First-principles data

κ-Al2O3; DFT-r2SCAN; K0 223 GPa [lab value: Al2O3 (corundum, R-3c): bulk modulus = 257 GPa (298 K, isothermal, K' fixed at 4)]
BeHfAs2 (P3m1); r2SCAN+rVV10; K0 87 GPa
LiPdCrO4 (Imma); r2SCAN+U; K0 130 GPa
Hg5CuCsAs4Te4Se8 (I-4); r2SCAN+rVV10; K0 27 GPa
CuGa2AsS2 (I-4m2); r2SCAN+rVV10; K0 83 GPa
CaRhIn2 (Cmcm); DFT-r2SCAN; K0 71 GPa
Bi2Te (P-3m1); DFT-r2SCAN; K0 51 GPa
orthorhombic BeSiN2 (Pna21); r2SCAN+rVV10; K0 238 GPa
InSbS (Pbam); r2SCAN+rVV10; K0 24 GPa
BaNb3O6 (P-62m); DFT-r2SCAN; K0 124 GPa
Ir2CoVTaMgSb3 (Cm); DFT-r2SCAN; K0 158 GPa
NiCo7Si16 (Fm-3m); DFT-r2SCAN; K0 196 GPa
MnCo2Al3 (P4/mmm); DFT-r2SCAN; K0 131 GPa
LiSbSe2 (Fd-3m); r2SCAN+rVV10; K0 45 GPa
GaHg2AgS4 (Pmn21); DFT-r2SCAN; K0 61 GPa
Sc2Sb3Te (P4mm); DFT-r2SCAN; K0 68 GPa